DFT results

| Crystal | Space group | Functional | C33 [GPa] | C44 [GPa] | Poisson's ratio (Voigt–Reuss–Hill average) | Longitudinal wave velocity of the polycrystalline aggregate [km s⁻¹] | Transverse acoustic velocity v_T in polycrystalline form [km s⁻¹] | Debye temperature from elastic wave velocities [K] |
|---|---|---|---|---|---|---|---|---|
| Sc3AsS2 | P-3m1, no. 164 | PBEsol | 157.9 | 84.76 | 0.254 | 6.581 | 3.779 | 477.2 |
| V4Cr2Mn3 intermetallic | P-3m1, no. 164 | PBEsol | 369.6 | 143.0 | 0.303 | 7.400 | 3.934 | 579.6 |